Simulation summary

Mg2TiGeN4 (Pmn21); DFT-r2SCAN; volume: 12.1 Å^3/atom
BaSrSI₂ (P1, no. 1); rVV10; E_form: -2.15 eV per atom
PbAl₂ZrO₆ (P3̄m1, no. 164), (112̄0) face, 3.4 Å thick; DFT-HSE06; theoretical energy band gap: 3.75 eV
YCo2Zn (R3m); DFT-HSE06; mean density of states in a window of roughly ±0.2 eV centred on EF: 0.317 states/eV per atom; spin polarization near the Fermi level: 53.05 %; largest local spin magnetic moment μ_spin: 1.974 Bohr magnetons